W3MoSe3Te5 (Pm), +0.8% uniaxial strain along [010] by DFT-LDA => DOS near E_F (about ±0.4 eV) 0.292 states/eV per atom
Ta5Hf3C8 (R-3m), on the lattice of Ta5Nb3C8 by rev-vdW-DF2 => DOS near E_F (about ±0.4 eV) 0.256 states/eV per atom
Sn4S7Te (P3m1), -1.5% biaxial strain in the (0001) plane by r2SCAN+D3(BJ) => DOS near E_F (about ±0.4 eV) 0.133 states/eV per atom, strain energy 5.556 meV atom⁻¹, avg. in-plane stress (+ = tension) -2.469 GPa
HfTiTaN3 (P3m1) by optB88-vdW => DOS near E_F (about ±0.4 eV) 0.381 states/eV per atom
Bi (C2/m) by DFT (PBE) => DOS near E_F (about ±0.4 eV) 0.573 states/eV per atom
Co5Pd (P-3m1) by DFT (PBE) => DOS near E_F (about ±0.4 eV) 0.936 states/eV per atom, spin polarisation in the vicinity of the Fermi level -56.44 %, highest spin magnetic moment among all atomic sites 1.770 μ_B
Hf2ZrNbSe8 (P-3m1), on the lattice of Hf2ZrNbS8 by rev-vdW-DF2 => DOS near E_F (about ±0.4 eV) 0.297 states/eV per atom
PdSe2 (Pa-3) by DFT-LDA => DOS near E_F (about ±0.4 eV) 0.550 states/eV per atom
HfTa2C3 (P-3m1) by r2SCAN meta-GGA => DOS near E_F (about ±0.4 eV) 0.268 states/eV per atom
CuGaO2 (P3m1), -0.5% biaxial strain in the (0001) plane by PBE+D3(BJ) => DOS near E_F (about ±0.4 eV) 0.385 states/eV per atom, spin polarisation in the vicinity of the Fermi level -21.29 %, highest spin magnetic moment among all atomic sites 0.287 μ_B
Mn3Co3S8 (R-3m), +2.4% biaxial strain in the (0001) plane by BLYP => DOS near E_F (about ±0.4 eV) 0.608 states/eV per atom, spin polarisation in the vicinity of the Fermi level 20.70 %, highest spin magnetic moment among all atomic sites 2.933 μ_B
Ti3TaAl8 (Imm2) by vdW-DF-C09 => DOS near E_F (about ±0.4 eV) 0.466 states/eV per atom
Fe4SbP (P4mm) by revPBE => DOS near E_F (about ±0.4 eV) 0.871 states/eV per atom, highest spin magnetic moment among all atomic sites 2.610 μ_B
Si7C4Ge3 (R3m), at 3 GPa by rSCAN => DOS near E_F (about ±0.4 eV) 0.223 states/eV per atom
Co4NiSi10 (I4/m) by rSCAN => DOS near E_F (about ±0.4 eV) 0.265 states/eV per atom
ReSeTe (P3m1), on the lattice of WSeTe by DFT-LDA => DOS near E_F (about ±0.4 eV) 0.838 states/eV per atom, highest spin magnetic moment among all atomic sites 0.000 μ_B
Ti3Cr3Al2C4 (P-3m1), on the lattice of Ti3Ta3Al2C4 by DFT (PBE) => DOS near E_F (about ±0.4 eV) 0.667 states/eV per atom, spin polarisation in the vicinity of the Fermi level 40.66 %, highest spin magnetic moment among all atomic sites 1.664 μ_B
HfNb3O8 (Immm), at 3 GPa by DFT (PBE) => DOS near E_F (about ±0.4 eV) 0.543 states/eV per atom
Ruddlesden-Popper Sr3Mo2O7 (I4/mmm), +2% biaxial strain in the (001) plane by WC => DOS near E_F (about ±0.4 eV) 0.357 states/eV per atom
TiTa2Nb3N6 (P3m1), -1.6% biaxial strain in the (0001) plane by LAK => DOS near E_F (about ±0.4 eV) 0.262 states/eV per atom
MoCo3Si8 (Cmmm) by DFT (PBE) => DOS near E_F (about ±0.4 eV) 0.452 states/eV per atom
Hf2ZrNbO8 (P-4m2), -1.5% uniaxial strain along [110] by r2SCAN meta-GGA (remark: doubtful: the average over energy may be far from the value at the Fermi level itself, and can even change the other way) => DOS near E_F (about ±0.4 eV) 0.259 states/eV per atom
Fe2CoPd (P4/mmm) by r2SCAN meta-GGA => DOS near E_F (about ±0.4 eV) 0.567 states/eV per atom, spin polarisation in the vicinity of the Fermi level -57.03 %, highest spin magnetic moment among all atomic sites 3.212 μ_B
Ga4B2N3As3 (Cm) by DFT (PBEsol) => DOS near E_F (about ±0.4 eV) 0.213 states/eV per atom
NbVO4 (I4_1md) by DFT (PBEsol) => DOS near E_F (about ±0.4 eV) 0.407 states/eV per atom, spin polarisation in the vicinity of the Fermi level 76.52 %, highest spin magnetic moment among all atomic sites 1.621 μ_B
RuFe2Pd (P4/mmm), -2.4% biaxial strain in the (001) plane by vdW-DF-cx (remark: doubtful) => DOS near E_F (about ±0.4 eV) 1.242 states/eV per atom, highest spin magnetic moment among all atomic sites 2.962 μ_B
Ni2PAsS2 (P21), +2% biaxial strain in the (001) plane by DFT (PBEsol) => DOS near E_F (about ±0.4 eV) 0.520 states/eV per atom
Hf2ZrSnTe8 (P2/m) by vdW-DF-C09 => DOS near E_F (about ±0.4 eV) 0.362 states/eV per atom
SbTaC2 (P3m1) by DFT-LDA => DOS near E_F (about ±0.4 eV) 0.258 states/eV per atom
Ta2WRu9 (P4/mmm), -1% biaxial strain in the (001) plane by DFT (PBEsol) => DOS near E_F (about ±0.4 eV) 0.997 states/eV per atom, strain energy 4.420 meV atom⁻¹, avg. in-plane stress (+ = tension) -5.129 GPa
Mo3ReS8 (Imm2), +1% biaxial strain in the (001) plane by PBE+D3(BJ) => DOS near E_F (about ±0.4 eV) 0.250 states/eV per atom, strain energy 1.212 meV atom⁻¹, avg. in-plane stress (+ = tension) 1.280 GPa
NbMo3S4Se4 (Pm) by DFT-LDA (remark: doubtful) => DOS near E_F (about ±0.4 eV) 0.250 states/eV per atom